DFT results

crystal  space group  case  theory  remark  surface energy [J/m2]
(331)-oriented AlAu₂Sc surface  Fm-3m  -  r2SCAN  -  1.16
(001)-oriented CrMg₂₆O₂₇ surface  I4/mmm  a different cut  r2SCAN  may be polar  0.98